First-principles data

Calculations on a Ga atom (neighbours O at 1.81, 1.83, 1.85 and 1.86 Å; nearest metal Ga at 3.02 Å; 4.39 Å from the defect) at an O vacancy (charge +1; the missing O was bonded to 3 Ga; nearest metals Ga at 1.7 Å, Ga at 2.0 Å, Ga at 2.3 Å, Ga at 3.1 Å and Ga at 3.6 Å) in amorphous Ga2O3 with r²SCAN (remark: a learned potential made the glass; this form is never the stable one in HSE06) yield a net s spin on the atom (in its PAW sphere) of 0.003 electrons, a net p spin on the atom (in its PAW sphere) of 0.003 electrons and a net d spin on the atom (in its PAW sphere) of 0.001 electrons.
With GGA-PBEsol, we obtain for anatase TiO2 with 2 La for Ti and 1 W for Ti in 8 formula units (lowest arrangement found, stress-free) (remark: the same calculation in r2SCAN+rVV10 missed its lab check; the rutile cell is partly reconstructed; the anatase cell is probably only metastable; the anatase cell is partly reconstructed; these methods wrongly put other TiO2 phases below rutile) an energy relative to the rutile phase of -117.9 meV per formula unit.